First-principles data

Formula & Symmetry & Functional & Result \\
\hline
copper indium telluride & #160 & r²SCAN+rVV10 & small-sphere absorption in water over the 400–700 nm range 7.6 μm²/μm³; small-sphere absorption in water over the 700–1350 nm range 3.2 μm²/μm³ \\
double perovskite Ca2InNbO6 & - & r2SCAN & single-crystal elastic constant C11 256 GPa; single-crystal elastic constant C12 120 GPa; single-crystal elastic constant C13 99.0 GPa; single-crystal elastic constant C22 293 GPa; single-crystal elastic constant C23 103 GPa; single-crystal elastic constant C33 270 GPa \\
Na2ThSnSe4 & #10 & HSE06 & calculated minimum direct energy gap 1.73 eV; calculated energy gap including spin-orbit interaction 1.53 eV; calculated direct gap E_g,dir with spin-orbit coupling included 1.72 eV \\
Ni5GeP & #123 & r2SCAN & interband imaginary permittivity ε″ at 0.5 eV 46; interband imaginary permittivity ε″ at 0.75 eV 39; interband imaginary permittivity ε″ at 1 eV 54; interband imaginary permittivity ε″ at 1.25 eV 46; interband imaginary permittivity ε″ at 1.5 eV 36; interband imaginary permittivity ε″ at 2 eV 18 \\
La2Mg3Al & #166 & r2SCAN & V_zz at the La nucleus -9.65 ×10²¹ V/m²; η of the EFG at La 0.00; La quadrupolar coupling constant C_Q (absolute value) 48.1 MHz; highest pure quadrupole resonance frequency of lanthanum 10.3 MHz; V_zz at the Mg nucleus -0.62 ×10²¹ V/m²; η of the EFG at Mg 0.90 \\
KAgHfCl6 & #163 & r²SCAN+rVV10 & E_hull 31 meV atom⁻¹; energy of cohesion 3.96 eV/atom; theoretical density 3.48 g/cm³; spin-orbit-corrected formation energy per atom -1.887 eV/atom \\
Cs2PaS3 & #12 & r²SCAN+rVV10 & Pa–S nearest-neighbor distance 2.78 angstrom; Cs–S nearest-neighbor distance 3.27 angstrom \\
ScZr3 & #44 & r2SCAN & average volume per atom 23.6 Å³ per atom \\